Q: What does HSE give for Ca2PtAuN (No. 123) (cell parameters taken from Ca2NiAuN)?
A: The DOS near EF (about ±0.2 eV) is 0.251 states/eV per atom.

Task: estimate the PET-OMAD-S (machine-learned potential) result for Au2In2SnSb (R3m).
Answer: volume per atom 24.3 A^3/atom

Q: What does N12 give for In3Ga4SbAs6 (No. 8)?
A: The volume per atom is 25.6 A^3/atom.

Task: estimate the GGA-PBEsol result for MgHg2Zn4O7 (No. 160).
Answer: E_f -1.24 eV per atom